## LiAsSe2 [Cc], Ge on As's site, in the growth that favours it most
r2SCAN with HSE06 band edges results
formation energy with Fermi level in mid gap: 0.85 eV

## BaSi2O5 [C2/c]
r2SCAN results
nearest neighbours (Si–O): 1.58 Å
nearest neighbours (Ba–O): 2.69 Å

## orthorhombic dicalcium germanide [Pnma], substitutional N on the Ge site
r2SCAN with HSE06 band edges results
transition level above valence band (+1/0): 0.44 eV
transition level below conduction band (+1/0): 0.30 eV

## monoclinic BaSi7N10 [Pc], substitutional P on the Si site, at (0.42, 0.03, 0.34), Wyckoff 2a
r2SCAN with HSE06 band edges results
transition level above valence band (+1/-1): 3.77 eV
transition level below conduction band (+1/-1): 1.50 eV

## NiAs-type barium monoxide, Ba vacancy defect
HSE06 results
transition level above valence band (0/-2): 0.59 eV
transition level below conduction band (0/-2): 3.21 eV

## (10-10) hexagonal zirconium triiodide surface [P6_3/mcm], I-terminated, with ZrI beneath
r2SCAN+rVV10 results
outer atoms move out from slab middle (I): 0.02 Å

## CaIr2B2 [Fddd], (111) surface, ending in Ca over B
r2SCAN results
tensile surface stress averaged over directions: 1.3 N/m

## (11-21) hexagonal HoCuIn surface [P-62m], terminated by 2 Cu, with 2 Ho beneath and, on the other side, CuIn-terminated, with Ho beneath
r2SCAN results
mean surface energy: 1.22 J/m²
mean tensile surface stress averaged over directions: 1.1 N/m

## monoclinic PaHfSe4 [C2/m]
r2SCAN+rVV10 results
nearest neighbours (Hf–Se): 2.67 Å
nearest neighbours (Pa–Se): 2.85 Å

## (10-11) hexagonal MgZr3C2 surface [P6_3/mmc], terminated by Mg (out of MgZrC), with Zr, ZrC (out of MgZrC), Zr, C, MgC (out of MgZrC) and Zr beneath
r2SCAN results
work function: 3.36 eV

## SrCa(CO3)2 [Pmc21], N on O's site, site 4c at 0.21 0.49 0.04
r2SCAN with HSE06 band edges results
remark: further charges may be stable
zero phonon line (electron capture at charge 0): 3.90 eV
relaxation energy (electron capture at charge 0): 1.32 eV
mean phonon energy (electron capture at charge 0): 92 meV
lower bound on the Huang Rhys factor (electron capture at charge 0): 14.4
classical barrier to nonradiative capture (electron capture at charge 0): 1.26 eV
emission peak if radiative (electron capture at charge 0): 2.58 eV

## SrCu [P63/mmc]
r2SCAN+rVV10 results
formation energy: -0.05 eV/atom